monoclinic hafnia (space group P2$_1$/c), C substitutional on O, charge +1, spin 1/2, on the O site with 3 Hf at a mean 2.08 Å, about C1 symmetry, nucleus: O with 4 Hf at 2.12 to 2.24 Å, 2.68 Å from the atom with the most spin; DFT-HSE06; PAW-sphere p spin population of the atom: 0.008 electrons
α-aluminum oxide (space group R$\bar{3}$c), vacant O site paired with a vacant O site, charge -1, spin 1/2, about Ci symmetry, nucleus: O with 4 Al at 1.86 to 1.96 Å, 3.84 Å from the atom with the most spin, mean of 2 alike; DFT-HSE06; PAW-sphere p spin population of the atom: 0.005 electrons
wurtzite GaN (space group P63mc), Na on Ga's site, charge +1, spin 3/2, about C3v symmetry, nucleus: N with 3 Ga at 1.90 to 1.91 Å and 1 Na at 2.22 Å, 3.55 Å from the atom with the most spin; DFT-HSE06; PAW-sphere p spin population of the atom: 0.170 electrons
IGZO (space group P2/m), Ir substitutional on Ga, Ga and Zn ordered in rows, charge +1, spin 1/2, about Cs symmetry, nucleus: O with 1 Ga at 1.89 Å, 1 Ir at 1.94 Å and 1 Zn at 2.06 Å, 1.94 Å from the atom with the most spin, mean of 2 alike; DFT-HSE06; PAW-sphere p spin population of the atom: 0.059 electrons
low quartz (silicon dioxide), As substitutional on Si paired with an Al substitutional on Si, charge -1, spin 1/2, about C1 symmetry, nucleus: O with 1 As at 1.69 Å and 1 Al at 1.75 Å, 1.69 Å from the atom with the most spin; DFT-HSE06 (remark: this charge is never the stable one); PAW-sphere p spin population of the atom: 0.050 electrons
zinc(II) oxide, Sb substitutional on Zn, charge +2, spin 1/2, about C3v symmetry, nucleus: O with 1 Sb at 1.99 Å and 3 Zn at 2.09 Å, 1.99 Å from the atom with the most spin; DFT-HSE06 (remark: this charge is never the stable one); PAW-sphere p spin population of the atom: 0.094 electrons
monoclinic gallium(III) oxide, Co substitutional on Ga, charge +1, spin 1/2, on the Ga site with 6 O at a mean 2.00 Å, about Cs symmetry, nucleus: O with 1 Co at 1.84 Å and 2 Ga at 1.88 Å, 1.84 Å from the atom with the most spin; DFT-HSE06; PAW-sphere p spin population of the atom: 0.053 electrons
wurtzite AlN (space group P63mc), vacancy of N, charge +2, spin 1/2, about C3v symmetry, nucleus: N with 4 Al at 1.83 to 1.92 Å, 1.83 Å from the atom with the most spin, mean of 6 alike; DFT-HSE06; PAW-sphere p spin population of the atom: 0.012 electrons
HfSiO4 (space group I41/amd), N on O's site next to a vacancy of O, charge +2, spin 1/2, about Cs symmetry, nucleus: N with 1 Si at 1.77 Å and 2 Hf at 2.20 to 2.26 Å, part of the defect and with the most spin; DFT-HSE06; PAW-sphere p spin population of the atom: 0.548 electrons
monoclinic zirconium dioxide (space group P2$_1$/c), Mg substitutional on Zr, charge -1, spin 1/2, about C1 symmetry, nucleus: O with 2 Zr at 1.99 to 2.02 Å and 1 Mg at 2.14 Å, 2.76 Å from the atom with the most spin; DFT-HSE06 (remark: this charge is never the stable one); PAW-sphere p spin population of the atom: 0.019 electrons
beta-Si3N4 (space group P63/m), Al on Si's site next to a vacancy of N, charge +1, spin 1/2, on the N site with 3 Si at a mean 1.73 Å, about Cs symmetry, nucleus: N with 3 Si at 1.69 to 1.76 Å, 1.69 Å from the atom with the most spin; DFT-HSE06 (remark: this charge is never the stable one); PAW-sphere p spin population of the atom: 0.040 electrons
tetragonal rutile stannic oxide, Ti substitutional on Sn, charge +1, spin 1/2, about C2v symmetry, nucleus: O with 2 Sn at 2.20 Å and 1 Ti at 2.21 Å, with the most spin; DFT-HSE06; PAW-sphere p spin population of the atom: 0.709 electrons
magnesia, vacant Mg site, charge +1, spin 3/2, about C2v symmetry, nucleus: O with 5 Mg at 2.05 to 2.09 Å, 3.03 Å from the atom with the most spin, mean of 2 alike; DFT-HSE06 (remark: HSE06, which gave the structure, may spread the hole too far); PAW-sphere p spin population of the atom: 0.138 electrons
ordered Hf$_{0.5}$Zr$_{0.5}$O$_2$ (space group Pc), Cu substitutional on Hf, polar orthorhombic phase, Hf and Zr in alternate (001) planes, charge -2, spin 1/2, about C1 symmetry, nucleus: O with 1 Hf at 2.11 Å, 2 Zr at 2.12 to 2.21 Å and 1 Cu at 2.19 Å, 2.19 Å from the atom with the most spin; DFT-HSE06; PAW-sphere p spin population of the atom: 0.037 electrons
sinoite (disilicon dinitride oxide), vacant N site paired with a C substitutional on N, charge +3, spin 1/2, about C1 symmetry, nucleus: O with 2 Si at 1.62 to 1.63 Å, 2.79 Å from the atom with the most spin; DFT-HSE06; PAW-sphere p spin population of the atom: 0.020 electrons
bixbyite indium(III) oxide, N interstitial, charge 0, spin 1/2, about C1 symmetry, nucleus: O with 1 N at 1.34 Å and 2 In at 2.07 to 2.34 Å, part of the defect, 1.34 Å from the atom with the most spin; DFT-HSE06; PAW-sphere p spin population of the atom: 0.292 electrons